r2SCAN+rVV10 on rescaled r2SCAN geometries gives F at a vacancy trap on the O sublattice of ruthenium dioxide (P42/mnm) (F with 3 Ru and 1 O neighbors) (remark: not checked against measurements; run without spin, though r2SCAN would give the crystal moments) a binding energy of interstitial F to the vacancy (positive if they attract, without zero-point energy) of 6.40 eV and a binding energy of interstitial F to the vacancy (positive if they attract, with zero-point energy from r2SCAN) of 6.41 eV.

HSE06 gives the C vacancy near the interface of a SiO2 layer on 4H-SiC(1-100) (in 4H-SiC at 0.2 Å from interface 1, a (1O, 3Si)-coordinated site) (remark: one site in one model; the defect moves or rebonds away from this site; its rebonding leaves an atom further out short of a bond) a net spin moment (charge state -1) of 1 μB, a shortest distance across the vacancy, O-Si (charge state -1) of 1.69 Å and a largest Hirshfeld spin of one atom, on Si (charge state -1) of 0.28 μB.

HSE06 gives the point defect Na_Al in α-alumina (R-3c) (charge +1, spin 3/2, about C3 symmetry, nucleus: O with 3 Al at 1.86 to 1.96 Å and 1 Na at 2.12 Å, with the most spin, mean of 3 alike) (remark: the ground state is unsure) a principal ¹⁷O hyperfine value (smallest in size) of 16.8 MHz, a principal ¹⁷O hyperfine value (middle in size) of 16.9 MHz, a principal ¹⁷O hyperfine value (largest in size) of -83.8 MHz and a core-polarization part of the isotropic ¹⁷O hyperfine coupling of 28.1 MHz.

DD-r2SCAN predicts that F on O's site next to Ti on Hf's site in HfSiO4 (I41/amd) (in its lowest form at each charge) (remark: not checked against measurements) has a relaxation volume (charge -1, Fermi level at the valence band top) of 5.8 Å³ and a relaxation volume (charge -1, Fermi level at the conduction band bottom) of 1.9 Å³.

r2SCAN + one-dimensional multiphonon theory with HSE06 coupling gives Be on Ga's site next to Sc on Ga's site in wurtzite GaN (P63mc) (net spin 1 μB at charge 0 and 0 μB at charge -1) (remark: one charge would lose its carrier to a band; from an extrapolated curve; such values missed their lab check badly, and real capture can be far faster) a direct multiphonon capture cross-section at 300 K (hole capture at charge -1) of 3e-16 cm².

r2SCAN+rVV10 predicts that a free-standing (101) film of 8 cation layers cut from polar orthorhombic (Pca21) Hf0.5Zr0.5O2 (polar axis c, Hf and Zr in alternate planes, with 2 × (O replaced by 2 F) on each face per 37 Å² cell) (remark: not checked against measurements; it may have no barrier to the lower form; only metastable; the k-mesh can miss a band edge) has an ionisation energy (polarization's positive face) of 8.57 eV and an electron affinity (polarization's positive face) of 4.49 eV.

HSE06 predicts that the Sc_Al–V_N center in wurtzite aluminum nitride (P63mc) (charge -1, spin 1, about Cs symmetry, nucleus: Al with 4 N at 1.86 to 1.90 Å, 5.3 Å from the atom with the most spin, mean of 2 alike) (remark: the isotropic part lacks core polarization) has an isotropic ²⁷Al hyperfine coupling a of 13.0 MHz and an axial ²⁷Al hyperfine coupling b (A∥ = a + 2b) of 0.89 MHz.

RPBE-D3//r2SCAN+rVV10 predicts that MeOH adsorbed on α-cristobalite SiO2(101) with 4.9 Si-H per nm² (coverage 0.61 per nm², intact) (remark: not checked against measurements) has an adsorption energy (negative if bound) of -0.28 eV.

ωB97M-V//ωB97X-D3(BJ) predicts that the gas-phase abstraction Ti(N(CH3)2)2Cl2 + CH3 → Ti(CH3NCH2)(N(CH3)2)Cl2 + CH4 (remark: this method missed its lab check on activation energies) has an activation enthalpy at 298 K (from separated reactants, doublet path) of 34.0 kJ/mol.

LDA on r2SCAN+rVV10 geometries gives a short-circuited W(110)/Hf0.5Zr0.5O2(001)/W(110) capacitor with a polar Pca2_1 film (8 cation planes thick, ordered alloy, bcc W strained to fit the film, abrupt single-domain model, polarization counted from cubic fluorite, with Mo in place of all the outermost cations and 1 O added for each outermost cation at its top interface, polarized toward the top interface) (remark: not checked against measurements) a shift of the top interface's electron barrier from the stoichiometric interface's of 0.15 eV.

HISS gives C on O's site with added H near the interface of amorphous SiO2 on amorphous InGaZnO4 (model 2) (3.7 Å into the amorphous InGaZnO4 from interface 1) (remark: one site in one model; includes a wider rearrangement of the stack; an unsure charge correction; not checked against measurements) a binding energy (positive if bound) relative to a free H atom (Fermi level at the CBM of amorphous InGaZnO4) of 4.95 eV.

HSE06 ΔSCF predicts that an added F atom (bonded to 1 Ga at 1.79 Å; 0.5 Å into the amorphous Al2O3 from the interface) at a Ga dangling bond (backed by two As and one O) with added F (charge 0; 0.1 Å into the In0.5Ga0.5As from the interface) in a stack of Al2O3 on In0.5Ga0.5As(001) with cation termination (remark: atoms' shifts narrowly missed their lab check; one small model of the interface; the alloy is an ordered stand-in) has a core-level F 1s binding energy (from the valence band maximum of In0.5Ga0.5As, calibrated to one measured line) of 683.21 eV.

HSE06 predicts that Hf on Ga's site next to interstitial O in β-Ga2O3 (C2/m) (in its lowest form at each charge) (remark: not checked against measurements) has a relaxation volume (charge -1, Fermi level at the valence band top) of 18.4 Å³, a relaxation volume (charge -1, Fermi level at the conduction band bottom) of 11.0 Å³, a slope of the formation energy with tensile biaxial strain in the (001) plane (charge -1, Fermi level at the valence band top) of -304 meV/% and a slope of the formation energy with tensile strain under uniaxial stress along [100] (charge -1, Fermi level at the valence band top) of -52 meV/%.

r2SCAN predicts that the S_N–V_B center in c-boron nitride (lowest-energy configuration for each charge state) (remark: not checked against measurements) has a lowest principal value of the elastic dipole (positive if it expands the crystal) (charge -1, Fermi level at the valence band top) of -3.6 eV, a middle principal value of the elastic dipole (positive if it expands the crystal) (charge -1, Fermi level at the valence band top) of 26.1 eV and a highest principal value of the elastic dipole (positive if it expands the crystal) (charge -1, Fermi level at the valence band top) of 26.1 eV.

HSE06-D3(BJ)//r2SCAN+rVV10 gives the reaction In(CH3)3(g) → In(CH3)2* + CH3* (dissociative adsorption) at two atoms of one trimer (bare As and bare As) on (2×2) reconstruction of clean InAs(111)B (1.92 nm² surface cell) (remark: r2SCAN+rVV10 missed its lab check on barriers; other bonds change too) a reverse barrier of 1.10 eV.

RPBE//rev-vdW-DF2 gives the reaction CNH* → NH* + C* on Si-terminated HfSi(210) (axes b < c < a) (remark: not checked against measurements; the surface itself rearranges) a reaction energy (each species adsorbed separately) of -0.46 eV.

PBE0-D3(BJ)//ωB97X-D3(BJ) gives the gas-phase dissociative ionization e⁻ + MoO2Cl(NMe2) → MoO2Cl + NMe2⁺ (rearranged) + 2 e⁻ (remark: not checked against measurements) a thermochemical threshold energy at 0 K of 9.50 eV.

PBEsol on r2SCAN+rVV10 geometries gives a freestanding (010)-oriented Hf0.5Zr0.5O2 thin film 6 cation layers thick, cut from the ferroelectric orthorhombic Pca2_1 phase (polar axis c, Hf and Zr in alternate planes, 2×1 cell, bare, doped with 2 Gd for Hf and 1 O vacancy per 53 Å² cell, dopants in the second cation layer) (remark: not checked against measurements; includes a move of the O vacancy to the surface) a solution energy (taking up bixbyite Gd2O3 and giving off monoclinic HfO2) of -0.123 eV per Gd and a change on doping in the vacuum-level step (face near the dopants minus far face) of -0.75 eV.

r2SCAN gives the point defect Ca_Dy in C-type dysprosium oxide (8a site, CN = 6 (O), d_avg = 2.28 Å) a Bader charge of the Ca atom (defect charge +1) of 1.59 e.

LAK on r2SCAN geometries predicts that an O atom (bonded to 3 Ga; 3.89 Å from the defect) at interstitial H (charge +1; as a hydroxyl; nearest metals Zn at 2.3 Å, Ga at 2.4 Å, Zn at 2.8 Å, Ga at 3.0 Å and Ga at 3.1 Å) in amorphous gallium-zinc oxide (2:1 Ga:Zn) (remark: such values missed their lab check; a learned potential made the glass) has a quadrupole coupling C_Q of ¹⁷O of 6.31 MHz.

r2SCAN on r2SCAN+rVV10 geometries predicts that a surface Zr atom (bonded to 6 O, and to N of the adsorbate; 1.1 Å below the adsorbate-free surface's top heavy atom) beside the adsorbed product of the step O-H* + Ta(NMe2)5 → O-Ta(NMe2)4* + HNMe2 on hydroxylated monoclinic ZrO2 (001) facet with 7.5 μ-OH groups per nm² (0.93 nm⁻² coverage) (remark: the product may have lower forms) has a Bader charge of Zr (ground state) of 2.65 e and a Bader charge of Zr (with the core hole, counting its charge) of 2.66 e.

DD-r2SCAN predicts that the Ga_Sn–Nb_Sn center in cassiterite (tin dioxide) (lowest-energy configuration for each charge state) (remark: not checked against measurements) has a relaxation volume (charge +1, Fermi level at the valence band top) of -4.8 Å³ and a relaxation volume (charge +1, Fermi level at the conduction band bottom) of 3.8 Å³.

HSE06 on r2SCAN geometries gives an In atom (bonded to 5 O; 4.00 Å from the defect) at interstitial H (charge -1; as H on metal; nearest metals Ga at 1.9 Å, Ga at 2.0 Å, In at 2.0 Å, Zn at 2.6 Å and In at 3.3 Å) in amorphous InGaZnO_x (In/Ga/Zn molar ratio 2/3/1) (remark: such values missed their lab check, which had only other elements; a learned potential made the glass; usually not the lowest form at this charge) a quadrupole coupling C_Q of ¹¹⁵In of 114 MHz.

TASK on r2SCAN+rVV10 geometries gives the TiN/o-Hf0.5Zr0.5O2/TiN stack in short circuit ((001)-oriented Pca2_1 film, Ti-terminated (111) electrodes) (8 cation planes thick, ordered alloy, rock-salt TiN strained to fit the film, abrupt single-domain model, polarization counted from cubic fluorite, with Ta in place of the metal of the electrode's first plane at its top interface) (remark: not checked against measurements) a difference between the polarities in the two interfaces' mean electron barrier (polarized up minus down) of 0.55 eV.

r2SCAN + transition-state theory predicts that interstitial Cl in amorphous In-Ga-Zn oxide (In:Ga:Zn = 1:4:1) (mean over sites) (remark: a learned potential made the glass; not checked against measurements; a lower hop is often missed; one hop doesn't show how mobile it is) has a log10 of the lowest-barrier hop's rate per second (charge -1, Cl moves to another place, at 100 °C) of -5.2, a log10 of the lowest-barrier hop's rate per second (charge -1, Cl moves to another place, at 250 °C) of 0.1 and a log10 of the lowest-barrier hop's rate per second (charge -1, Cl moves to another place, at 400 °C) of 3.1.

ωB97M-V/SMD//B3LYP-D4 with no outer waters gives aqueous [Mn(C4H4O6)(H2O)4]⁺ (octahedral, quintet, ligand bound by 1 alcohol O and 1 carboxyl O, protonated at alcohol O and carboxyl O; ligand, in any protonation state: L-tartrate) a Wiberg bond order from Mn to the ligand's alcohol O of 0.70, a Wiberg bond order from Mn to the ligand's carboxyl O of 0.43, a lowest Wiberg bond order from Mn to water of 0.15 and a highest Wiberg bond order from Mn to water of 0.25.

rev-vdW-DF2 with HSE06 band edges predicts that Co on Al's site in rhombohedral LaAlO3 (R-3c) (with the pure elements as reservoirs) (remark: not checked against measurements) has a formation energy with Fermi level in mid gap of 5.33 eV and a most stable charge with Fermi level in mid gap of 0.00 e.

HSE06 on r2SCAN geometries gives CdSe (F-43m) (in tension along [111], other stresses relaxed) (remark: on a coarse k-mesh that may miss the band edges) a band gap (at r2SCAN's highest stress) of 0.81 eV.

PBEsol ΔSCF on r2SCAN geometries gives the Ge_Y–Si_Y center in C-type yttrium oxide (charge 0, on the Y site with 6 O at 2.25 to 2.33 Å and the Y site with 6 O at 2.28 Å, atom: Ge with 3 O at 1.89 to 2.04 Å, part of the defect) (remark: such values missed their lab check) a core-level Ge 2p binding-energy shift (relative to Ge on Y's site at charge +1) of -1.62 eV.

r2SCAN predicts that the point defect Ga_Al in ruthenium aluminide (Pm-3m) (Δμi ≤ 0 and vacancy E_f ≥ 0 as the only bounds on the rich limits, no limits from other compounds) (remark: not checked against measurements) has a solution energy (Ru-rich, Ga from bulk Ga) of -0.70 eV and a solution energy (Al-rich, Ga from bulk Ga) of 0.72 eV.

HSE06 on r2SCAN+rVV10 geometries gives perovskite KTaO3 with 1 Nb for Ta in 8 formula units (stress-free) (remark: not checked against measurements) an energy relative to 0.875 perovskite KTaO3 + 0.125 perovskite KNbO3 of 6.6 meV per formula unit.

r2SCAN gives SiGe (space group F-43m) doped with 3.7×10²⁰ cm⁻³ Zn occupying 1.56% of the Ge sublattice (ordered-alloy model, periodic arrangement of neutral dopant atoms, cell size and shape as in the undoped r2SCAN bulk) (remark: the same calculation in HSE06 missed its lab check) a change from spin-orbit coupling in the optical effective mass (undoped host with as many holes in rigid bands) of 8 %.